Calculated properties

Co2HCl3 (P6322) | r2SCAN+U | formation energy: -0.62 eV per atom
LuMn2B2 (I4/mmm) | DFT (r2SCAN) | volume: 11.7 Å³ per atom